Computed values

We ran r²SCAN+rVV10 on a Pca2_1 HfO₂ (111) slab in vacuum (2 cation layers) (polar axis along c, clean surfaces) (remark: not checked against measurements; includes the effect of the field from its faces' net charge) and found that its surface excess stress per side of the slab, parallel to the 7.11 Å cell axis (negative if compressive) is 3.85 N/m, its half the slab's total excess 2D stress perpendicular to the 7.11 Å lattice vector (tensile positive) is 3.67 N/m and its absolute excess shear stress per surface along the 7.11 Å lattice vector is 0.04 N/m.